Calculated properties

r2SCAN+rVV10 run on antipolar o-Hf₀.₅Zr₀.₅O₂ (Pbca) with 12.5% Gd cation substitution compensated by 3.12% vacancies on the O sublattice, -2% biaxial strain relative to the polar phase's (111) plane, lowest-energy orientation for this phase, one Hf₁₄Zr₁₄Gd₄O₆₂ SQS cell finished: effective coordination number of Gd = 6.9, mean bond length of Gd = 2.312 Å, effective coordination number of Hf = 6.6, mean bond length of Hf = 2.118 Å, effective coordination number of Zr = 6.6, mean bond length of Zr = 2.130 Å